* Ba7Sr16MgFe16N32 (P1): r2SCAN formation enthalpy -0.65 eV/atom